Simulation summary

crystal; case; functional; remark; quadrupole coupling C_Q of ⁶⁷Zn [MHz]
low-density amorphous InGaZnO4 (5.53 g/cm³); "Zn atom (bonded to 4 O; 2.66 Å from the defect) at an O vacancy (charge +2; the missing O was bonded to 1 In and 3 Zn; nearest metals Zn at 2.1 Å, In at 2.2 Å, Zn at 2.7 Å, Zn at 2.8 Å and Ga at 3.3 Å)"; HSE06 on r²SCAN geometries; "such values missed their lab check; a learned potential made the glass"; 32.4